First-principles data

Formula	Space group	Theory	Density of states within about 0.4 eV of the Fermi level [states/eV per atom]
TiNbN2	P2/m, No. 10	LAK	0.415